Q: What does PET-OMAD-S (machine-learned potential) give for Hf6TaC7 (C2/m)?
A: The Voigt–Reuss–Hill shear modulus is 169.8 GPa and the E_Hill is 412.7 GPa.

Q: What does WC give for the (100) facet of TiFeSb4 (I422) (13.3 Å thick film)?
A: The WF is 4.59 eV.

Q: What does TPSS give for rock-salt ZrC (Fm-3m)?
A: The electronic density of states near the Fermi level (within about 0.4 eV) is 0.163 states/eV per atom.

Task: estimate the DFT-PBEsol result for neutral Si on the C site (Si_C) in SiC (I4/mmm) (+2% biaxial strain in the (001) plane, 32-atom supercell).
Answer: electronic density of states near the Fermi level (within about 0.4 eV) 0.151 states/eV per atom

Q: What does DFT-PBEsol give for SnGe (F-43m)?
A: The unit-cell edge length a is 6.116 angstrom, the crystal density is 5.554 g/cm³, the average distance from each atom to its closest neighbor is 2.649 angstrom and the mean bond length at the Sn site for 4-fold coordination is 2.649 angstrom.

Task: estimate the DFT-PBE result for ordered Zn0.75Cd0.25Te (P6_3mc) (remark: doubtful: it includes the strain energy of another functional's geometry).
Answer: E_f -0.30 eV per atom

Task: estimate the DFT-PBEsol result for the (11-20) facet of wurtzite ZnS (9.5 Å thick film).
Answer: calculated band gap 2.62 eV
Experimentally, bulk ZnS (2H, P63mc) has a band gap of 3.91 eV (2 K, gap at Gamma).

Q: What does DFT-PBE give for the (100) facet of Zr6CN5 (C2/m) (4.9 Å thick film)?
A: The WF is 2.85 eV.

Q: What does PW91 give for CuAu-ordered Al0.5Ga0.5N?
A: The calculated band gap is 2.86 eV.

Task: estimate the PBE+D3 result for a freestanding sheet of AgSiF6 (P-1) (2-layer-thick film).
Answer: electronic density of states near the Fermi level (within about 0.2 eV) 0.660 states/eV per atom

Q: What does MACE-MPA-0 (machine-learned potential) give for ordered W0.5Mo0.5Te2 (Cm) (remark: doubtful: it includes the strain energy of another functional's geometry)?
A: The E_f is -0.17 eV per atom.

Q: What does DFT-PBE give for Zn at the Al position (Zn_Al) in ordered In0.5Ga0.25Al0.25N (Pm) (1 out of 4)?
A: The unit-cell edge length a is 5.550 angstrom, the b lattice parameter is 3.377 angstrom, the unit-cell parameter c is 5.842 angstrom, the average distance from the dopant site to its 4 nearest neighbors is 2.114 angstrom and the volumetric strain based on volume per atom is 0.838 %.

Task: estimate the HSE06@PBE result for the neutral H interstitial (H_i) in YAlO3 (R32) (supercell of 40 atoms).
Answer: calculated widest band gap in the vicinity of the Fermi level 4.675 eV, calculated energy gap between occupied and unoccupied states 1.120 eV, total spin moment per cell 1 Bohr magnetons and largest local magnetic moment (spin contribution) 0.157 Bohr magnetons

Task: estimate the DFT-r2SCAN result for the (100) facet of YAgTe2 (P-42_1m) (10.4 Å thick film).
Answer: electron affinity 4.61 eV

Q: What does PBE+D3(BJ) give for ZnSiSb2 (R3m)?
A: The electronic density of states near the Fermi level (within about 0.4 eV) is 0.231 states/eV per atom.

Task: estimate the DFT-r2SCAN result for a neutral vacancy on the Cr sublattice (V_Cr) in CdCr2Se4 spinel (28-atom supercell, referenced to the pure elements).
Answer: formation energy E_f 4.42 eV